Calculated properties

Crystal; Symmetry; Case; Theory; Remark; p-orbital spin population in the atom's PAW sphere [electrons]
monoclinic HfO2; P21/c; C on O's site next to interstitial Cu, charge 0, spin 1/2, on the O site with 4 Hf at a mean 2.20 Å, about C1 symmetry, nucleus: O with 3 Hf at 2.04 to 2.14 Å, 2.65 Å from the atom with the most spin; hybrid DFT (HSE06); -; 0.023
β-Ga2O3; C2/m; Ti on Ga's site next to interstitial O, charge 0, spin 1/2, on the Ga site with 6 O at a mean 2.00 Å, about C1 symmetry, nucleus: O with 3 Ga at 1.81 to 1.96 Å, 4.35 Å from the atom with the most spin; hybrid DFT (HSE06); this charge is never the stable one; 0.023
sapphire (alumina); -; nearest-neighbor Ga_Al–Y_Al pair, charge -1, spin 1/2, about C1 symmetry, nucleus: O with 2 Al at 1.70 to 1.78 Å and 1 Y at 2.03 Å, 2.39 Å from the atom with the most spin; hybrid DFT (HSE06); this charge is never the stable one; 0.060
aluminum nitride; -; nearest-neighbor Be_Al–Mg_Al pair, charge -1, spin 1/2, about Cs symmetry, nucleus: N with 1 Be at 1.85 Å and 3 Al at 1.87 to 1.88 Å, 2.77 Å from the atom with the most spin; hybrid DFT (HSE06); -; 0.089
ordered Hf0.5Zr0.5O2; Pc, no. 7; nearest-neighbor Al_Hf–N_O pair, polar orthorhombic phase, Hf and Zr in alternate (001) planes, charge +1, spin 1/2, on the O site with 2 Hf and 1 Zr at a mean 2.11 Å, about C1 symmetry, nucleus: O with 1 Al at 1.92 Å and 2 Zr at 2.05 to 2.14 Å, 2.66 Å from the atom with the most spin; hybrid DFT (HSE06); -; 0.014
baddeleyite (zirconia); -; nearest-neighbor Hf_Zr–Si_Zr pair, charge -1, spin 1/2, about C1 symmetry, nucleus: O with 1 Si at 1.69 Å and 2 Zr at 2.15 Å, 1.69 Å from the atom with the most spin; hybrid DFT (HSE06); -; 0.035
alpha-quartz silica; -; nearest-neighbor As_Si–Ga_Si pair, charge +1, spin 1/2, about C1 symmetry, nucleus: O with 2 Si at 1.59 to 1.63 Å, 2.55 Å from the atom with the most spin; hybrid DFT (HSE06); HSE06, which gave the structure, may spread the hole too far; 0.053
A-type lanthanum oxide; -; point defect Ge_La, charge -2, spin 1/2, about C1 symmetry, nucleus: O with 3 La at 2.24 to 2.33 Å, 2.66 Å from the atom with the most spin; hybrid DFT (HSE06); this charge is never the stable one; 0.025
magnesium oxide; -; point defect Rh_Mg, charge +2, spin 1/2, about D4h symmetry, nucleus: O with 1 Rh at 1.99 Å and 5 Mg at 2.15 to 2.29 Å, 1.99 Å from the atom with the most spin, mean of 4 alike; hybrid DFT (HSE06); -; 0.052
β-silicon nitride; -; point defect Re_Si, charge 0, spin 1/2, about Cs symmetry, nucleus: N with 2 Si at 1.69 to 1.71 Å and 1 Re at 1.92 Å, 1.92 Å from the atom with the most spin, mean of 2 alike; hybrid DFT (HSE06); -; 0.049
rutile GeO2; P42/mnm; Tc on Ge's site, charge -1, spin 1, about D2h symmetry, nucleus: O with 2 Ge at 1.84 Å and 1 Tc at 2.00 Å, 2.0 Å from the atom with the most spin, mean of 2 alike; hybrid DFT (HSE06); -; 0.020
wurtzite GaN; P63mc; Fe on Ga's site next to Mg on Ga's site, charge -1, spin 5/2, about Cs symmetry, nucleus: N with 2 Ga at 1.91 Å, 1 Fe at 1.92 Å and 1 Mg at 2.04 Å, 1.92 Å from the atom with the most spin; hybrid DFT (HSE06); -; 0.131
h-BN; P63/mmc; Si on B's site next to interstitial H, at the measured lattice, charge +1, spin 1/2, about Cs symmetry, nucleus: N with 1 H at 1.03 Å, 2 B at 1.52 Å and 1 Si at 1.80 Å, 1.8 Å from the atom with the most spin; hybrid DFT (HSE06); this charge is never the stable one; 0.034
wurtzite ZnO; P63mc; Ru on Zn's site, charge 0, spin 2, about Cs symmetry, nucleus: O with 3 Zn at 1.95 to 1.96 Å and 1 Ru at 2.19 Å, 2.19 Å from the atom with the most spin, mean of 2 alike; hybrid DFT (HSE06); -; 0.083
C-type yttrium oxide; -; nearest-neighbor Al_Y–V_O pair, charge +1, spin 1/2, on the Y site with 6 O at a mean 2.28 Å, about C1 symmetry, nucleus: O with 1 Al at 1.88 Å and 3 Y at 2.39 to 2.55 Å, 4.38 Å from the atom with the most spin; hybrid DFT (HSE06); -; 0.007
rutile SnO2; P42/mnm; Ga on Sn's site next to a vacancy of O, charge +2, spin 1/2, about Cs symmetry, nucleus: O with 1 Ga at 2.19 Å and 2 Sn at 2.20 to 2.21 Å, with the most spin; hybrid DFT (HSE06); -; 0.721
zircon-type hafnium silicate; -; point defect La_Hf, charge 0, spin 1/2, about C1 symmetry, nucleus: O with 1 Si at 1.59 Å, 1 Hf at 2.11 Å and 1 La at 2.45 Å, 2.41 Å from the atom with the most spin; hybrid DFT (HSE06); the defect's images may have set the spin's place; 0.080
Si2N2O; Cmc21; B on Si's site next to C on N's site, charge -1, spin 1/2, about C1 symmetry, nucleus: O with 1 B at 1.49 Å and 1 Si at 1.59 Å, 2.56 Å from the atom with the most spin; hybrid DFT (HSE06); -; 0.021
C; Fd-3m; N on C's site next to a vacancy of C, charge 0, spin 1/2, about Cs symmetry, nucleus: N with 3 C at 1.47 to 1.48 Å, part of the defect, 2.74 Å from the atom with the most spin; hybrid DFT (HSE06); may be spin-contaminated; 0.014